First-principles data

We ran PBEsol on AgRu2Rh in P3m1, #156 and found that its density is 12.04 g/cm^3, its average nearest-neighbor distance ⟨d_NN⟩ is 2.615 angstrom, its a-axis length is 2.718 angstrom, its unit-cell edge length c is 8.899 angstrom and its average of the 12 shortest interatomic distances from the Ru site is 2.684 angstrom. When GaB3N2As2 in Pmm2, #25 is calculated with rVV10, the density is 3.954 g/cm^3, the average nearest-neighbor distance ⟨d_NN⟩ is 1.644 angstrom, the a-axis length is 3.177 angstrom, the unit cell dimension b is 6.695 angstrom, the unit-cell edge length c is 5.528 angstrom and the average distance from the As site to its first coordination shell is 1.984 angstrom.